Simulation summary

## single Cl-for-O substitution in a low-density model of amorphous InGaZnO4 at 5.53 g/cm³, Fermi level at the conduction-band minimum, relative to ½Cl2 and ½O2
HISS results
remark: a learned potential made the glass; not checked against measurements; some of its traps are shallow in r2SCAN, and may ionise in a larger cell
σ(E_f) over sites, q = -1: 0.65 eV